When a C atom (in C8H26N4Zr; bonded to 3 H and N; one of 8 alike) of reacted Zr(NMe2)4 (turned into C8H26N4Zr (with H2 from the slab, on O)) on amorphous SiO2 with 4.1 OH groups/nm² (surface coverage 0.69 nm⁻²) is calculated with r2SCAN on r2SCAN+rVV10 geometries (remark: one small patch, and a learned potential made the glass; the surface is metastable, as it has a lower form; other products may be lower), the C Bader charge (ground state) is 0.35 e, the QTAIM charge of C in the presence of the core hole, including the hole's charge is -0.75 e, the Bader electron gain ΔN of the adsorbate in response to core ionization (overestimates the transferred charge) is 0.10 and the difference between the highest and lowest initial-state C 1s shifts of like atoms is 0.53 eV.